crystal	symmetry	theory	result
Co3TeO6	R3	r2SCAN+U	hole eff. mass (ab plane) 4.3 mₑ; effective hole mass along the crystallographic c axis 4.8 mₑ
Hf2MgSc2	P-3m1	DFT (r2SCAN)	3d-projected electron count per Sc site in the occupied bands 1.9; occupied Sc 3d band center relative to the Fermi level -0.93 eV; 5d-projected electron count per Hf site in the occupied bands 3.1; occupied Hf 5d band center relative to the Fermi level -1.50 eV
Sc8N5	R-3m	DFT (r2SCAN)	dip position in the reflection spectrum 410 nm; reflectivity at the dip wavelength 20 %
Zn4Au3MgSr2	P-4m2	DFT (r2SCAN)	mean Sr Bader volume 19.2 Å³; mean Mg Bader volume 8.0 Å³; mean Au Bader volume 29.9 Å³; mean Zn Bader volume 19.4 Å³